compound & symmetry & theory & remark & K/μ & longitudinal speed of sound [km s⁻¹] & S-wave velocity V$_S$ [km s⁻¹] & Debye-averaged speed of sound [km s⁻¹] & Debye temperature θ$_D$ [K] & theoretical minimum κ$_L$ [W/m-K] \\
\hline
LaRuZn$_{11}$ & C2/m, monoclinic & r2SCAN meta-GGA & metallic, and in good metals electrons carry most of the heat & 2.06 & 4.51 & 2.45 & 2.73 & 324 & 0.83 \\
CrCoRuAl & F-43m, cubic & r2SCAN meta-GGA & - & 1.58 & 6.81 & 3.99 & 4.42 & 568 & 1.5 \\